Task: estimate the rev-vdW-DF2//r²SCAN+rVV10 result for the reaction Al(C2H5)3* → Al vacancy + Al(C2H5)3(g) at a top Al atom (originally bonded to 6 F) on 6-fold site of α-AlF₃(011̄2) (1.92 nm² cell) (remark: not checked against measurements; a state may be metastable).
Answer: desorption energy of the etch product 2.50 eV

Task: estimate the HSE06-D3(BJ)//r²SCAN+rVV10 result for the reaction Al(NH2)2* + F* → Al vacancy + AlF(NH2)2(g) at a top Al atom (originally bonded to 3 O and 3 F) on fluorinated α-Al₂O₃(0001) with 15.3×10¹⁴ F/cm² (1.37 nm² cell) (remark: not checked against measurements; a state may be metastable).
Answer: desorption energy of the etch product 4.94 eV